Computed values

| Formula | Symmetry | System | Method | Remark | Result |
|---|---|---|---|---|---|
| three-coordinated Si defect (2 × Si, 1 × O neighbors) near the interface of Si(001) with a SiO₂/HfO₂ stack, SiO₂ next to the Si | - | 0.6 Å into the Si from interface 1, the upper (001) face of Si against SiO2, total charge 0, reaction: Si• + HCl → Si-Cl + H | r²SCAN+rVV10 | one path at one site in one model; not checked against measurements | E(separated products) − E(separated reactants) 0.38 eV |
| α-cristobalite SiO2(101) with 4.9 single silanols per nm² | - | band of the Si-O stretch of OH bonded to Si (one mode per cell) at the reacting site after the step O-HfCl3* + H2S → O-HfCl2(SH)* + HCl (earlier: HfCl4 binds at O-H and loses Cl as HCl), 1.6 nm² cell | rev-vdW-DF2 | such values missed their lab check in r2SCAN+rVV10; the product may have lower forms | ω_harm 921 cm⁻¹ |
| cubic Y₂O₃ | Ia3̄ | zirconium–oxygen defect pair (Zr_Y–Oᵢ), charge 0, spin 1/2, on the Y site with 6 O at a mean 2.28 Å, about C1 symmetry, nucleus: O with 1 O at 2.17 Å, 1 Zr at 2.20 Å and 3 Y at 2.27 to 2.48 Å, 2.17 Å from the atom with the most spin | HSE06 | this charge is never the stable one | isotropic hyperfine parameter a for ¹⁷O -70.6 MHz; anisotropic ¹⁷O hyperfine coupling constant b (A∥ = a + 2b) -55.7 MHz; oxygen-17 quadrupole coupling constant (QCC) -5.02 MHz; EFG asymmetry parameter η 0.46; atomic spin population (Voronoi partitioning) 0.345 electrons; site-projected net spin of s character (PAW sphere) 0.011 electrons |
| amorphous In-Ga-Zn oxide (In:Ga:Zn = 2:1:3) | - | Ga atom (bonded to 4 O; to 5 O without the defect; 2.44 Å from the defect) at an O vacancy (charge +2; the missing O was bonded to 2 Ga and 2 Zn; nearest metals Ga at 2.1 Å, Zn at 2.2 Å, Zn at 2.4 Å, Ga at 2.4 Å and Zn at 3.2 Å) | HSE06 on r²SCAN geometries | such values missed their lab check; a learned potential made the glass | ⁷¹Ga quadrupole coupling C_Q (eQV_zz/h) 31.5 MHz |
| gas-phase dissociative ionization e⁻ + Ga(NHMe)3 → Ga(NHMe)2⁺ + NHMe + 2 e⁻ | - | - | CCSD(T)//ωB97X-D3(BJ) | not checked against measurements | 0 K thermochemical threshold energy 9.94 eV |
| GaN | - | scandium–zinc defect pair (ScGa–ZnGa), charge 0, spin 1/2, about Cs symmetry, nucleus: Ga with 4 N at 1.93 to 1.96 Å, 1.95 Å from the atom with the most spin, mean of 2 alike | HSE06 | - | CQ(⁶⁹Ga) 13.7 MHz; EFG asymmetry parameter η 0.40; atomic spin population (Voronoi partitioning) -0.005 electrons; site-projected net spin of s character (PAW sphere) -0.005 electrons; p-orbital spin population in the atom's PAW sphere -0.007 electrons; d-orbital spin population in the atom's PAW sphere 0.008 electrons |
| amorphous indium zinc oxide with an atomic In:Zn ratio of 1:3 | - | Zn atom (bonded to 4 O; 3.77 Å from the defect) at an O vacancy (charge +2; the missing O was bonded to 1 In and 3 Zn; nearest metals Zn at 2.1 Å, Zn at 2.1 Å, In at 2.5 Å, Zn at 2.8 Å and In at 3.3 Å) | r²SCAN | not checked against measurements; a learned potential made the glass; without the cell's charged background, about 0.2 eV higher per unit of positive charge; with the core hole its sign may differ | initial-state Zn 1s binding energy relative to the average for zinc in the defect-free film 0.29 eV; Zn 1s binding energy shift without final-state effects, relative to the same atom in the absence of the defect -0.09 eV |
| diffusion of the Si vacancy along the coincidence interface of Si-terminated CoSi2(111) with bcc Ta(110) | - | 5:8 surface unit cells, twist angle 24.7°, in-plane strain in Ta of 0.5% and -1.5% | PBEsol | the same calculation in r2SCAN missed its lab check; an idealized interface | migration barrier in the easiest direction minus the bulk's, plus the segregation energy -1.16 eV |